{"formula": "clean Si0.75Ge0.25(001)-2×1", "case": "band of the rock of SiH2 bonded to Si (mixed with the wag of SiH2 bonded to Si; one mode per cell) at the reacting site after the step Si2H6(g) → Si2H5* + H* (at the two atoms of one dimer (bare Si and bare Si)), cell covering 2.4 square nanometres", "xc": "rev-vdW-DF2", "remark": "the product may have lower forms", "harmonic frequency [1/cm]": 495}
{"formula": "alpha-Al2O3", "sg": "R-3c", "case": "C on Al's site next to C on Al's site, charge +2, Ci symmetry, local vibrational mode: the 3rd highest of 6, shared by the defect's C and C", "xc": "HSE06 at r2SCAN's lattice", "remark": "its lab check passed, but had no case like this", "harmonic vibrational frequency [1/cm]": 1375}